Simulation summary

CdNa6Te4 [No. 111] by r²SCAN => ε∞ 4.62
CuGa2Si2As5 [P1] by HSE => calculated lowest direct bandgap 1.48 eV, ρ_calc 4.89 g cm⁻³, E_hull (compound itself excluded from the hull) 0 meV per atom